Computed values

With LC-ωPBE-D3(BJ)/SMD//B3LYP-D4, we obtain for H2O2-induced Ge–Ge bond oxidation in a Ge(GeH3)2F-GeH3 cluster modeling elemental Ge under aqueous conditions (stepwise oxidation mechanism, 3 additional explicit waters, etchant concentration 1 mol/L) (remark: this method missed its lab check; ωB97M-V's barriers for Ge and SiGe are far above those from measured etch rates) a Δ‡G at 25 °C (greatest increase from the reactants or any preceding local minimum) of 155.9 kJ/mol and a common logarithm of the transition-state theory (TST) rate per bond per second in 1 molar etchant at 25 °C of -14.5.
With r2SCAN-D4/SMD//B3LYP-D4, we obtain for the breaking of the Ge-Si bond in a cluster model of SiGe, Ge(SiH3)F2-SiH3, on reaction with HF2⁻ in the aqueous phase (3 added explicit waters, c(etchant) = 1 mol/L, along the associative path) (remark: this method missed its lab check; B3LYP-D4 and ωB97M-V disagree, so the saddle may be misplaced; ωB97M-V's barriers for Ge and SiGe are far above those from measured etch rates) a Δ‡G at 25 °C (greatest increase from the reactants or any preceding local minimum) of 129.0 kJ/mol and a common logarithm of the transition-state theory (TST) rate per bond per second in 1 molar etchant at 25 °C of -9.8.
With ωB97M-V/SMD//B3LYP-D4, we obtain for HBr-mediated In–O bond scission in the In2O3 model cluster In(OH)2(H2O)-OIn(OH)2(H2O) in water (3 additional explicit water molecules, 1 M preassociated etchant, incoming ligand binds to the metal first) (remark: this method missed its lab check; a structure keeps a stray imaginary mode; the metal has fewer neighbors than in many solids, so may react far more easily than its film; the metal may hold too few waters; ωB97M-V's barriers on metals are below measured ones; forms with a further bridge, which can be much lower, were left out) a Δ‡G at 25 °C (greatest increase from the reactants or any preceding local minimum) of 34.8 kJ/mol and a log10 of the Eyring rate constant per bond (s⁻¹) at 25 °C and 1 M preassociated etchant of 6.7.
Calculations on the Ge–H oxidation reaction of GeH(GeH3)2-H (a model cluster for germanium) with the HO2⁻ ion in aqueous solution (1 further explicit water, etchant at 1 mol/L, one-step oxidation) with ωB97M-V/C-PCM//B3LYP-D4 (remark: this method missed its lab check; probably too high, as this functional overestimates saddles with a long O-O bond; with so few waters the separated reactants lie too high, so the etchant seems too reactive; ωB97M-V's barriers for Ge and SiGe are far above those from measured etch rates) yield a Δ‡G at 25 °C (greatest increase from the reactants or any preceding local minimum) of 130.6 kJ/mol and a common logarithm of the transition-state theory (TST) rate per bond per second in 1 molar etchant at 25 °C of -10.1.
With PBE0-D3(BJ)/SMD//B3LYP-D4, we obtain for the breaking of the Ti-O bond in a cluster model of TiO2, Ti(OH)2F-OTi(OH)3, on reaction with HF2⁻ in the aqueous phase (explicit solvation by 3 further H2O, 1 mol dm⁻³ etchant, mechanism in which the metal first coordinates the new ligand) (remark: this method missed its lab check; the metal has fewer neighbors than in many solids, so may react far more easily than its film; the metal may hold too few waters; ωB97M-V's barriers on metals are below measured ones; forms with a further bridge, which can be much lower, were left out) a Δ‡G at 25 °C (greatest increase from the reactants or any preceding local minimum) of 55.3 kJ/mol and a common logarithm of the transition-state theory (TST) rate per bond per second in 1 molar etchant at 25 °C of 3.1.
Calculations on hydrolysis of the Si–Si bond in the SiGe cluster model SiH2(OH)-Si(SiH3)(GeH3)2 in aqueous solution (extra explicit H2O: 3, medium: pure water, mechanism: direct with no adduct) with PBE0-D3(BJ)/SMD//B3LYP-D4 (remark: this method missed its lab check) yield a Δ‡G at 25 °C (greatest increase from the reactants or any preceding local minimum) of 76.6 kJ/mol and a base-10 logarithm of the per-bond Eyring rate (s⁻¹) in neat water at 25 °C of -0.6.
With ωB97M-V/SMD//B3LYP-D4, we obtain for the aqueous etch step in which H2O breaks the Si-O bond of SiH3-OSiH3 (a cluster representing HSQ) (microsolvated by 3 additional waters, in pure water, associative channel) (remark: this method missed its lab check) a Δ‡G at 25 °C (greatest increase from the reactants or any preceding local minimum) of 88.2 kJ/mol and a base-10 logarithm of the per-bond Eyring rate (s⁻¹) in neat water at 25 °C of -2.7.
With ωB97M-V/SMD//B3LYP-D4, we obtain for the aqueous cleavage of the Si-O bond of Si(CH3)3-OSi(OH)3 (a cluster model of a silylated oxide or low-k film) by acetic acid (3 added explicit waters, c(etchant) = 1 mol/L, along the associative path) (remark: this method missed its lab check) a Δ‡G at 25 °C (greatest increase from the reactants or any preceding local minimum) of 117.5 kJ/mol, a common logarithm of the transition-state theory (TST) rate per bond per second in 1 molar etchant at 25 °C of -7.8 and a per-bond log_10(k_TST/L mol⁻¹ s⁻¹) at 25 °C in the dilute limit of -7.8.
Calculations on the cleavage of the Zn–O bond of the Zn(OH)(H2O)2–OIn(OH)2(H2O) cluster by H3PO4 in aqueous solution (model of In, Ga, Zn or Sn oxide, e.g. IGZO or ITO) (explicit solvation by 3 further H2O, 1 mol dm⁻³ etchant, mechanism in which the metal first coordinates the new ligand) with ωB97M-V/SMD//B3LYP-D4 (remark: this method missed its lab check; the metal has fewer neighbors than in many solids, so may react far more easily than its film; the metal may hold too few waters; ωB97M-V's barriers on metals are below measured ones; forms with a further bridge, which can be much lower, were left out) yield a Δ‡G at 25 °C (greatest increase from the reactants or any preceding local minimum) of 33.3 kJ/mol and a common logarithm of the transition-state theory (TST) rate per bond per second in 1 molar etchant at 25 °C of 7.0.
Calculations on the Nb–N hydrolysis step in wet etching of surface-oxidized niobium nitride by pure water (NbO(OH)2-NHNbO(OH)2 cluster) (pure-water hydrolysis, 3 explicit water molecules added) with ωB97M-V/C-PCM//B3LYP-D4 (remark: this method missed its lab check; the metal has fewer neighbors than in many solids, so may react far more easily than its film; the metal may hold too few waters; ωB97M-V's barriers on metals are below measured ones; forms with a further bridge, which can be much lower, were left out) yield a Δ‡G at 25 °C (greatest increase from the reactants or any preceding local minimum) of 27.8 kJ/mol and a base-10 logarithm of the per-bond Eyring rate (s⁻¹) in neat water at 25 °C of 7.9.
Calculations on HF-mediated Si–O bond scission in the SiO2 model cluster Si(OSiH3)(OH)2-OSiH3 in water (no further explicit waters, etchant at 1 mol/L, an alternative to the lowest path found, associative path) with LC-ωPBE-D3(BJ)/SMD//B3LYP-D4 (remark: this method missed its lab check) yield a Δ‡G at 25 °C (greatest increase from the reactants or any preceding local minimum) of 101.9 kJ/mol.
With LC-ωPBE-D3(BJ)/SMD//B3LYP-D4, we obtain for the aqueous cleavage of the B-N bond of B(OH)2-NHB(NH2)2 (a cluster model of boron nitride) by HF2⁻ (3 added explicit waters, c(etchant) = 1 mol/L, along the associative path) (remark: this method missed its lab check) a Δ‡G at 25 °C (greatest increase from the reactants or any preceding local minimum) of 63.5 kJ/mol and a common logarithm of the transition-state theory (TST) rate per bond per second in 1 molar etchant at 25 °C of 1.7.